compound, symmetry, system, method, remark, residual electrical resistivity [μΩ cm], residual electrical resistivity normalized by defect concentration [μΩ cm per % of sites]
nickel monosilicide (NiSi), #62, "Ge randomly substituted for Si, Si-site fraction 6%, overall site fraction 3.1/100, no phonons, direction-averaged", r²SCAN + Kubo-Greenwood on PBEsol geometries, "not checked against measurements; the extrapolation to zero broadening is over 20% unsure; unreliable and perhaps mostly an artifact, as the method gives even the perfect crystal a sizable resistivity", 2.2, 0.70